Hf2Sn3S2Se8 in P3m1, +3% isotropic strain within the (0001) plane
functional: rev-vdW-DF2
strain energy: 16.51 meV per atom
average in-plane stress (tensile positive): 3.364 GPa

wolframite-type GaTaO4, +2% isotropic strain within the (010) plane
functional: r2SCAN
strain energy: 10.01 meV per atom
average in-plane stress (tensile positive): 7.468 GPa

Ga8TeSe4S3 in P3m1, -2.4% isotropic strain within the (0001) plane
functional: r2SCAN+D3(BJ)
strain energy: 12.13 meV per atom
average in-plane stress (tensile positive): -3.406 GPa

Si2GeSn in P2/m, +0.5% isotropic strain within the (010) plane
functional: r2SCAN-L
strain energy: 0.544 meV per atom
average in-plane stress (tensile positive): 0.747 GPa